DFT results

Compound  Case  Theory  Shortest bond from adsorbate O to surface In [Å]  Shortest hydrogen bond (O-H···O, from the adsorbate's H to the acceptor) [Å]  Largest change in O-H bond length on adsorption [Å]  Largest change in C-O bond length on adsorption [Å]  Largest change in C-H bond length on adsorption [Å]
MeOH adsorbed on bare bixbyite In2O3(111)  coverage 0.56 per nm², intact  r²SCAN+rVV10  2.33  1.76  0.037  0.016  -0.005